Within r²SCAN, the 24 Ga atoms in amorphous InGaZnO4 generated with a cooling rate of 270 K/ps (defect-free, quenched sample 5) (remark: not checked against measurements; a learned potential made the glass) is found to have an average initial-state Ga 1s binding energy shift of the 16 atoms coordinated by 4 O, relative to the average over all Ga atoms of 0.01 eV and an average initial-state Ga 1s binding energy shift of the 8 atoms coordinated by 5 O, relative to the average over all Ga atoms of -0.02 eV.